DFT results

formula; symmetry; theory; volume per atom [Å³/atom]
InAgO; P4/mmm; WC; 17.1